Computed values

Q: What does DFT-LDA give for a bilayer of GaSe-type GaInSe2 (Se-In-Ga-Se from the bottom) on SnSe2 midway between AbC AbbA and AbC BccB stacking (stacking listed bottom to top, anions in uppercase, layers strained to a common in-plane lattice constant) (remark: not checked against measurements)?
A: The energy relative to AbC AbbA stacking is 23.98 meV per unit cell, the vertical separation between the closest atomic planes of neighboring layers is 3.028 angstrom and the electrostatic potential difference (vacuum above minus vacuum below) is 319.2 mV.

Task: estimate the rev-vdW-DF2 result for a bilayer of GaSe-type GaInS2 (S-Ga-In-S from the bottom) on HfSe2 in AbC CaaC stacking (stacking listed bottom to top, anions in uppercase, layers strained to a common in-plane lattice constant) (remark: not checked against measurements; sensitive to the choice of valence shells).
Answer: energy relative to AbC AbbA stacking 81.92 meV per unit cell and vertical separation between the closest atomic planes of neighboring layers 3.677 angstrom